Simulation summary

We ran PET-OMat-S (machine-learned potential) on monoclinic Fe2Ir4Pt3 (C2/m, No. 12) (remark: not the ground state; without LO-TO splitting) and found that its highest Γ-point phonon frequency is 210 cm^-1.
When monoclinic gallium(III) sulfide (Cm, No. 8) (+0.8% uniaxial strain parallel to [001]) is calculated with PBEsol, the calculated Eg is 1.28 eV. Experiment gives unstrained Ga2S3 (Cc) a band gap of 3.4 eV.
When triclinic C16H11N3 (P-1, No. 2) (under 4 GPa) is calculated with HLE16 (remark: doubtful), the electron band mass is 6.46 m0.
We ran mBEEF on hexagonal VAlO3 (P63/mmc, No. 194) (parallel spin alignment) and found that its net spin moment is 0.40 μ_B/atom.
When BaSrCa2As2O (I4mm) is calculated with r2SCAN, the theoretical density is 4.311 g/cc, the mean nearest-neighbor separation is 2.709 Å, the cell parameter a is 4.673 Å, the cell parameter along the c axis is 16.62 Å and the ⟨d⟩ from the As site to its 9 NNs is 3.279 Å.
We ran PBEsol on monoclinic ordered Mg0.5Zn0.5SnP2O8 (C2/m, No. 12) (+1.5% (001) biaxial strain) and found that its volume is 11.8 Å^3/atom.
When Tl2NbSCl5 (I4mm) is calculated with rMS-RPBEl (remark: doubtful: it relaxed to a cell whose proportions differ from the given one's by over 8%), the volume is 34.7 Å^3/atom.
We ran r2SCAN+D3(BJ) on triclinic C4H4O2 (P-1, No. 2) (under 4 GPa) and found that its hole effective mass (harmonic mean over directions) is 2.371 m0.
When orthorhombic tin selenide (Pnma, No. 62) (+0.75% uniaxial strain parallel to [001]) is calculated with r2SCAN+rVV10, the longest center-to-vertex distance in the Se coordination polyhedron is 2.772 Å and the mean transverse normal strain is -0.246 %.
We ran PET-OMAD-S (machine-learned potential) on trigonal GaAl5P5As (P3m1, No. 156) (-1.2% (0001) biaxial strain) and found that its strain-induced change in total energy is 3.241 meV atom⁻¹ and its average in-plane stress (tensile positive) is -2.122 GPa.
When orthorhombic ZrNb2Pt (Ama2, No. 40) (under 6 GPa) is calculated with SCAN, the calculated Eg is 0.00 eV.
We ran PBEsol on monoclinic V2Mo2O7 (C2/m, No. 12) and found that its calculated Eg is 0.00 eV.
We ran MACE-MPA-0 (machine-learned potential) on TaTiSi (P4/nmm) and found that its ΔHf is -0.52 eV per atom.
We ran PBEsol+DMFT on rhombohedral NiGaPb2O6 (R3, No. 146) and found that its largest persistent d-electron local moment in the paramagnet is 1.855 Bohr magnetons and its largest equal-time local magnetic moment of any d shell is 1.900 Bohr magnetons.
We ran PBEsol on hexagonal Mg3La3NiPd2 (P-62m, No. 189) (+1% (10-10) biaxial strain) and found that its volume is 22.8 Å^3/atom.
When monoclinic In8Al2P8BiSb (Pm, No. 6) (+1% (010) biaxial strain) is calculated with HSE12s, the calculated Eg is 0.40 eV.